First-principles data

compound	symmetry	system	method	remark	result
Co2S6Ta9	P-62m, No. 189	dilute Cu solute	r²SCAN	it replaces Co; with a chemical potential of -0.43 eV for the replaced atom	solution energy relative to the elemental solute 0.20 eV
hcp Al	P63/mmc	dilute Sn solute	r²SCAN	it replaces Al	solution energy relative to the elemental solute 1.12 eV; ΔV 11.6 Å³ per solute atom; binding energy Eb of the most strongly bound adjacent solute–vacancy pair 0.26 eV
Hf5Te4	I4/m	dilute Al solute	r²SCAN	it replaces Te; with a chemical potential of -1.36 eV for the replaced atom	solution energy relative to the elemental solute 0.78 eV
Mn2Co2Al7	C2/m	dilute S solute	r²SCAN	it replaces Al; with a chemical potential of -0.24 eV for the replaced atom	solution energy relative to the elemental solute -0.57 eV
MnP-type NiSi	Pnma	dilute Sr solute	r²SCAN	it replaces Si; with a chemical potential of -0.31 eV for the replaced atom	solution energy relative to the elemental solute 2.85 eV
FeB-type SiTi	Pnma, No. 62	dilute Ni solute	r²SCAN	it replaces Si; with a chemical potential of -0.59 eV for the replaced atom	solution energy relative to the elemental solute 0.31 eV
NTa	P-62m, No. 189	dilute Co solute	r²SCAN	it replaces Ta; with a chemical potential of -1.69 eV for the replaced atom	solution energy relative to the elemental solute 1.63 eV
rock-salt ScS	Fm-3m	dilute Nb solute on Sc's site	r²SCAN	with a chemical potential of -0.95 eV for the replaced atom	solution energy relative to the elemental solute 1.81 eV
CoFe2Se4	C2/m	dilute In solute	r²SCAN	it replaces Fe; with a chemical potential of -0.56 eV for the replaced atom	solution energy relative to the elemental solute -0.33 eV
BaGe2Ni2	Pnma, No. 62	dilute B incorporated on the Ge sublattice (B_Ge)	r²SCAN	with a chemical potential of -0.98 eV for the replaced atom	solution energy relative to the elemental solute -0.11 eV
Ta2N	P-31m	dilute B solute on N's site	r²SCAN	with a chemical potential of -3.08 eV for the replaced atom	solution energy relative to the elemental solute -1.74 eV
FeNi3	I4/mmm	dilute Mn solute	r²SCAN	it replaces Fe; with a chemical potential of -0.24 eV for the replaced atom	solution energy relative to the elemental solute -0.46 eV